First-principles data

- L12 Pt3Al: PBEsol density of electronic states g(E) within roughly 0.4 eV on either side of the Fermi level 0.575 states/eV per atom
- CrC (space group P63/mmc, #194): r2SCAN density of electronic states g(E) within roughly 0.4 eV on either side of the Fermi level 0.550 states/eV per atom
- Hf4Ga2BC (space group R3m, #160), (1,1) superlattice: r2SCAN density of electronic states g(E) within roughly 0.4 eV on either side of the Fermi level 0.505 states/eV per atom
- MoWPt2Pd2 (space group Pmm2), 2 + 2 superlattice: MS-B86bl density of electronic states g(E) within roughly 0.4 eV on either side of the Fermi level 0.566 states/eV per atom
- ZrTiMn2Co2 (space group Imm2, #44), (1,1) superlattice: mBEEF (remark: doubtful) density of electronic states g(E) within roughly 0.4 eV on either side of the Fermi level 0.874 states/eV per atom, spin polarization near EF -6.50 %, maximum local spin moment 2.328 μB
- Pd5Ru (space group Cmmm, #65): revTPSS density of electronic states g(E) within roughly 0.4 eV on either side of the Fermi level 1.549 states/eV per atom
- InAu2Sb (space group Amm2, #38): BEEF-vdW density of electronic states g(E) within roughly 0.4 eV on either side of the Fermi level 0.412 states/eV per atom
- YCo2Ge (space group Cmcm): r2SCAN density of electronic states g(E) within roughly 0.4 eV on either side of the Fermi level 0.575 states/eV per atom, spin polarization near EF -17.92 %, maximum local spin moment 1.395 μB
- ordered Mo3Mg0.5Cd0.5 (space group Pm-3, #200), (1,1) superlattice: PBEsol (remark: doubtful: the average over energy may be far from the value at the Fermi level itself, and can even change the other way) density of electronic states g(E) within roughly 0.4 eV on either side of the Fermi level 0.622 states/eV per atom
- Pd3Al (space group Pm-3m, #221): OFR2 density of electronic states g(E) within roughly 0.4 eV on either side of the Fermi level 0.717 states/eV per atom
- ordered Ta0.5Nb0.5N (space group Pmma, #51), (3,3) superlattice: rev-vdW-DF2 density of electronic states g(E) within roughly 0.4 eV on either side of the Fermi level 0.192 states/eV per atom
- A15 Mo3Ga: PBEsol (remark: doubtful: the k-mesh, or the interpolation on it, may be too coarse) density of electronic states g(E) within roughly 0.4 eV on either side of the Fermi level 0.456 states/eV per atom
- ZrTiMn2Co2Ga2 (space group P-4m2), 2 + 2 superlattice: PBEsol density of electronic states g(E) within roughly 0.4 eV on either side of the Fermi level 1.049 states/eV per atom, spin polarization near EF -59.86 %, maximum local spin moment 1.090 μB
- HfZrNi2Au2Si4 (space group P-4m2, #115), (2,2) superlattice: vdW-DF density of electronic states g(E) within roughly 0.4 eV on either side of the Fermi level 0.373 states/eV per atom
- LaRuAl3 (space group Pm-3m, #221): revTPSS density of electronic states g(E) within roughly 0.4 eV on either side of the Fermi level 0.300 states/eV per atom
- AgHfZrPd (space group P4mm, #99): PBEsol density of electronic states g(E) within roughly 0.4 eV on either side of the Fermi level 0.526 states/eV per atom